Simulation summary

Q: What does r²SCAN give for the 19 O atoms (those within 4 Å of the defect) at an O vacancy holding one H (charge -1; as H on metal; the missing O was bonded to 3 In and 1 Ga; nearest metals Zn at 1.4 Å, In at 1.8 Å, In at 2.3 Å, Ga at 3.0 Å and Ga at 3.5 Å) in low-density a-InGaZnO4 model with ρ = 5.53 g·cm⁻³ (remark: not checked against measurements; a learned potential made the glass; metals trap two of the electrons, and in HSE06 such forms are almost never as stable as charge +1; includes a lasting rearrangement of the glass; without the cell's charged background, about 0.2 eV higher per unit of positive charge)?
A: The mean O 1s ΔBE (initial state, same atoms, defective minus defect-free) is -0.01 eV.